Computed values

| Crystal | Symmetry | System | Method | Calculated band-gap energy [eV] |
|---|---|---|---|---|
| PtPdSi2 | #11 | (010) face, 5.3 Å thin film | r²SCAN+rVV10 | 0.00 |
| YLuO3 | #148 | - | GAM | 4.62 |
| Ca2Ni3O8 | #12 | (110) face, 10.0 Å thin film | DFT-HSE06 | 2.00 |
| Sc6Sn2O | #225 | (111) face, 5.1 Å thin film | DFT-HSE06 | 0.00 |
| In8Sn3 | #12 | (110) face, 8.7 Å thin film | HISS | 0.00 |
| Cu3Sc2AlSiSe8 | #81 | - | DFT-PBEsol | 1.14 |
| MnNi2 | - | (001)-oriented slab, approx. thickness: 11 Å, orientation: {100} (parent cubic basis), substitution: Co for outermost Mn | DFT-r2SCAN | 0.00 |
| Sc5ZrP6 | #12 | (010) face, 11.1 Å thin film | DFT-HSE06 | 0.00 |
| In5AlAs2P2Sb2 | #6 | - | DFT-HSE06 | 0.35 |
| PtCu4 | - | (001) film, about 7 Å thick, with Co for the outermost Cu | DFT-HSE06 | 0.00 |
| Nb2Ni | #140 | (100) face, 9.2 Å thin film | DFT-r2SCAN | 0.00 |
| ordered RhAs0.5Sb0.5 | #14 | - | DFT-HSE06 | 0.00 |